Simulation summary

formula  symmetry  system  theory  remark  result
Sc<sub>6</sub>SnGeO<sub>4</sub>  C2/m  -  HSEsol  -  DOS within ~0.4 eV of E<sub>F</sub> 0.361 states/eV per atom
spinel ZnGa<sub>2</sub>O<sub>4</sub>  -  -0.8% uniaxial strain along [001]  DFT (r2SCAN)  doubtful  hole effective mass m<sub>h</sub>* harmonically averaged over directions 1.601 mₑ
SnSeTe  P1  -  rev-vdW-DF2  -  DOS within ~0.4 eV of E<sub>F</sub> 0.515 states/eV per atom
SbCr2AlO6  R3  -  TASK  doubtful  CBM effective mass 1.72 mₑ
ReAl  Pm-3m  -  DFT (LDA)  -  bulk modulus B 243 GPa
VGa<sub>4</sub>  Im-3m  on the lattice of MnGa4  DFT (r2SCAN)  -  net magnetization 0.16 μ_B/atom
Sc<sub>3</sub>CuAu  P2/m  -  DFT (PBEsol)  -  bulk modulus B 86 GPa
N  P42/mnm  -  rev-vdW-DF2  doubtful  volume 20.4 A^3/atom
Ni<sub>2</sub>CuSn  Fm-3m  +4.5% shear strain between [110] and [001]  PET-OMat-S (machine-learned potential)  -  E(ε) − E(0) 7.240 meV/atom; shear component of the stress tensor 3.884 GPa
YGeTaO<sub>6</sub>  P312  -  hybrid DFT (HSE06)  -  theoretical E<sub>gap</sub> 5.05 eV
HfRh6Au2  Immm  -  SOGGA  -  theoretical E<sub>gap</sub> 0.00 eV
SiSSe  P21/c  -1% uniaxial strain along [001]  rMS-RPBEl  doubtful  CBM effective mass 0.73 mₑ
PbCO<sub>3</sub>  Pmmn  at 8 GPa  r2SCAN+rVV10  -  first-shell C bond distance (max.) 1.299 Å; volume change -8.629 %
D1a WNi<sub>4</sub>  -  +2.4% uniaxial strain along [110]  PET-OMat-S (machine-learned potential)  -  E(ε) − E(0) 3.803 meV/atom; uniaxial tensile stress (negative in compression) 4.437 GPa
Ag2Cr2SnS6  C2/m  C2/m order with 67% unlike pairs  hybrid DFT (HSE06)  -  theoretical E<sub>gap</sub> 1.92 eV
ZnCd<sub>3</sub>Ta<sub>2</sub>Pd<sub>18</sub>  I4mm  -  DFT (PBEsol)  -  DOS within ~0.4 eV of E<sub>F</sub> 0.715 states/eV per atom
Cs<sub>2</sub>CuH<sub>4</sub>  I4/mmm  -  DFT (LDA)  -  DOS within ~0.2 eV of E<sub>F</sub> 0.560 states/eV per atom
CoPt<sub>3</sub>Pd<sub>4</sub>  C2/m  on the lattice of CoPt3Ni4  DFT (r2SCAN)  -  DOS within ~0.2 eV of E<sub>F</sub> 1.010 states/eV per atom; spin polarization near the Fermi level -20.75 %; largest atomic spin magnetic moment 2.180 μB
CoGaAl<sub>2</sub>  Cmcm  -  DFT (PBEsol)  without LO-TO splitting  highest Γ-point phonon frequency 408 1/cm
Co<sub>3</sub>CuAl<sub>3</sub>  R3m  +1.5% uniaxial strain along [0001]  DFT (r2SCAN)  doubtful  volume 12.6 A^3/atom
SrCu<sub>2</sub>GeS<sub>4</sub>  P3<sub>2</sub>21  +3% uniaxial strain along [11-20]  DFT (r2SCAN)  -  theoretical lowest direct band-gap energy E<sub>dir</sub> 1.434 eV
CuAgSi<sub>4</sub>Sb<sub>6</sub>  Cm  -  DFT (PBEsol)  -  DOS within ~0.4 eV of E<sub>F</sub> 0.201 states/eV per atom
CsVN<sub>2</sub>  Fd-3m  +1% uniaxial strain along [110]  hybrid DFT (HSE06)  -  calculated density 4.939 g/cm^3; mean nearest-neighbour distance 2.199 Å; distance from nitrogen to the closest atom in its first coordination shell 1.792 Å; first-shell N bond distance (max.) 1.798 Å; mean transverse strain ε<sub>trans</sub> -0.298 %
In4AlSb4As  I-4m2  -  MACE-MPA-0 (machine-learned potential)  -  volume 33.4 A^3/atom